PBE0@PBE run on CsBSe3 in P21/c, (001) surface, 5.9 Å film finished: EA = 2.2 eV
PBEsol run on GaAlNP(11-20) surface in P3m1, 5.2 Å film finished: EA = 4.1 eV
PBEsol run on ordered Sn0.5Si0.5O2(110) surface in C2221, 5.1 Å film finished: EA = 5.6 eV
LDA run on alpha-Sn(110) surface in Fd-3m, 4.6 Å film, hydrogen-capped finished: EA = 3.3 eV
SCAN run on InSb3Se4S2, sheet (remark: doubtful) finished: EA = 4.5 eV
PBE+D4 run on WZ InP(11-20) surface, 6.3 Å film finished: EA = 4.2 eV [observed: InP (F-43m): electron affinity 4.4 eV (300 K)]
HSE06@PBE run on chalcopyrite InGaP2 in I-42d, (110) surface, 4.0 Å film finished: EA = 3.4 eV
LDA run on WTe2, sheet finished: EA = 3.9 eV